First-principles data

Compound & Space group & System & Functional & Average DOS within approximately ±0.4 eV of the Fermi level [states/eV per atom] \\
\hline
Zn4Pt2La3 & C2/m, monoclinic & neutral interstitial O atom, 27 atoms/cell & DFT (r2SCAN) & 0.619 \\
InTi2S & R-3m, rhombohedral & - & r2SCAN+SOC & 0.804 \\
ZnIr5W4 & P4/mmm, tetragonal & neutral vacant Ir site (site 2 of 3), 40 atoms/cell & EV93 & 0.507 \\
distrontium cuprate (Sr2CuO3) & Immm, orthorhombic & Mg at the Cu position, 1 of 5 replaced & DFT (PBEsol) & 0.129 \\